PtAl in P213, #198, isolated 0.73 nm thick (100) slab, ordered adsorption of 4.2 Cl atoms per nm² on the upper surface of a film 6 atomic layers thick, both surfaces ending in Al/Pt and cut 0.92 Å above the next Al/Pt layer, current flow at 300 K along the in-plane <100> direction that conducts better | r2SCAN (remark: not checked against measurements) | conductance per unit width in the ballistic limit (Fermi energy shifted by -0.2 eV) 3.49 G₀/nm | conductance per unit width in the ballistic limit (Fermi energy shifted by -0.1 eV) 3.55 G₀/nm | conductance per unit width in the ballistic limit (Fermi energy shifted by +0.1 eV) 3.91 G₀/nm | conductance per unit width in the ballistic limit (Fermi energy shifted by +0.2 eV) 4.30 G₀/nm
AuAl2 in Fm-3m, #225, isolated 1.73 nm thick (111) slab, 15 atomic layers thick, terminated on each side by Al 0.87 Å above the next Au plane before relaxation, current in the [1-21] direction at 300 K | r2SCAN (remark: not checked against measurements) | ballistic conductance normalised to width 13.9 G₀/nm | Sharvin conductance per unit cross section G_Sh/A 0.623 ×10¹⁵ S/m² | Sharvin conductance per unit area relative to the bulk value 0.842 | σ/σ_bulk (same constant τ) 0.692
NbAs in I41md, #109, isolated 2.95 nm thick (001) slab, asymmetric slab of 20 atomic layers, Nb-terminated top surface, 300 K, transport along the higher-conductivity in-plane <100> direction | PBEsol on rescaled r2SCAN geometries (remark: not checked against measurements) | ballistic conductance normalised to width 9.01 G₀/nm | Sharvin conductance per unit cross section G_Sh/A 0.239 ×10¹⁵ S/m² | Sharvin conductance per unit area relative to the bulk value 4.40 | σ/σ_bulk (same constant τ) 3.05 | majority-spin fraction of the ballistic conductance 50 %
CuAl2 in I4/mcm, #140, isolated 1.12 nm thick (101) slab, 18-atomic-layer slab, both surfaces Al-terminated, unrelaxed spacing of 0.34 Å to the subsurface Cu layer, ordered O adlayer (4.3 atoms/nm²) on the top surface, T = 300 K, transport along [1-1-1] | r2SCAN (remark: not checked against measurements) | conductance per unit width in the ballistic limit (Fermi energy shifted by -0.2 eV) 6.69 G₀/nm | conductance per unit width in the ballistic limit (Fermi energy shifted by -0.1 eV) 6.61 G₀/nm | conductance per unit width in the ballistic limit (Fermi energy shifted by +0.1 eV) 6.90 G₀/nm | conductance per unit width in the ballistic limit (Fermi energy shifted by +0.2 eV) 6.17 G₀/nm
PtSi in Pnma, free-standing 1.79 nm thick (001) film, 24 atomic layers, both faces Si-terminated and cut 0.66 Å above the next Pt layer, 300 K, current along [100] | RPBE on rescaled r2SCAN geometries (remark: not checked against measurements) | conductance per unit width in the ballistic limit (Fermi energy shifted by -0.2 eV) 8.64 G₀/nm | conductance per unit width in the ballistic limit (Fermi energy shifted by -0.1 eV) 8.41 G₀/nm | conductance per unit width in the ballistic limit (Fermi energy shifted by +0.1 eV) 7.91 G₀/nm | conductance per unit width in the ballistic limit (Fermi energy shifted by +0.2 eV) 8.43 G₀/nm
Ta2Si in I4/mcm, #140, isolated 1.6 nm thick (110) slab, 15 atomic layers thick, terminated on each side by Ta 0.75 Å above the next Si plane before relaxation, current in the [1-1-1] direction at 300 K | PBEsol + non-self-consistent spin-orbit coupling on rescaled r2SCAN geometries (remark: not checked against measurements) | conductance per unit width in the ballistic limit (Fermi energy shifted by -0.2 eV) 9.17 G₀/nm | conductance per unit width in the ballistic limit (Fermi energy shifted by -0.1 eV) 9.19 G₀/nm | conductance per unit width in the ballistic limit (Fermi energy shifted by +0.1 eV) 7.75 G₀/nm | conductance per unit width in the ballistic limit (Fermi energy shifted by +0.2 eV) 5.83 G₀/nm